RuZrTiN3 (P3m1) | RPBE | computed E_gap: 0.0 eV
Sr3AlAs3 (Cmce), -4.5% [100] uniaxial strain | PBE+D3(BJ) | computed E_gap: 0.9 eV
Bi3InS3Se3 (R3m) | PBE0 | computed E_gap: 1.6 eV
Tl6ClBr5 (C2/m) | HSE06@PBE | computed E_gap: 2.5 eV
La2Se2HI (Pmm2), biaxially strained by +2% in the (100) plane | DFT (PBE) | computed E_gap: 0.3 eV
WGePbO6 (P2) | HSE06@PBE | computed E_gap: 4.9 eV
CoPd5Cl2, isolated sheet | HSE06 hybrid DFT | computed E_gap: 0.0 eV
HfZrP2Br2, sheet | HSE06@PBE | computed E_gap: 2.9 eV
MgZnSe2 (P63mc) | HSE06@PBE | computed E_gap: 2.5 eV
In2GeSiO7 (Cm), shear strain of +3% between the [100] and [010] directions | HSE06@PBE | computed E_gap: 4.2 eV
CaZnHf2O6 (P4/mmm) | DFT (PBEsol) (remark: doubtful: the gap is so narrow that the bands may be crossed or inverted) | computed E_gap: 0.1 eV
Ag3Au3Sn2 (P-6m2) | WC | computed E_gap: 0.0 eV